We ran r2SCAN+rVV10 with HSE06 band edges on cubic GeTe(110) on tetragonal BaTiO₃(100), fit 4 and found that its valence offset (film less substrate) is 3.27 eV and its conduction offset (film less substrate) is 0.272 eV.

When α-Ti₃AlC₂ is calculated with r²SCAN, the net moment is 0.00 μB per atom.

We ran r2SCAN+rVV10 on the monoclinic MnPS₃(001)/orthorhombic MgSiN₂(120) interface and found that its work of separation is 0.788 J/m², its shortest distance across is 1.62 Å and its interface dipole is 0.695 eV.

When a fcc Cu(111) contact on fluorite-type RaF₂(111) is calculated with r2SCAN+rVV10 with HSE06 band edges (remark: this method failed a lab check: a barrier's change between two metals on one substrate), the electron barrier is 2.37 eV and the hole barrier is 5.43 eV.

When Pna21 MgGeN2(100) on P42/mnm MgH2(101) is calculated with r2SCAN+rVV10, the work of separation is 1.64 J/m², the shortest distance across is 1.02 Å and the interface dipole is 0.419 eV.

When the orthorhombic AgCuS(010)/rhombohedral NaYS₂(101̄4) interface is calculated with r2SCAN+rVV10, the work of separation is 0.465 J/m², the shortest distance across is 2.83 Å and the interface dipole is -0.181 eV.

When MoRe on an Al₂O₃ substrate is calculated with r2SCAN with HSE06 band edges (remark: a learned potential made the glass; doubtful), the hole barrier is 4.27 eV.

When Cmcm BaCu4S3(011) on P4/nmm LaOF(100) is calculated with r2SCAN+rVV10, the work of separation is 0.873 J/m², the shortest distance across is 1.94 Å and the interface dipole is 2.05 eV.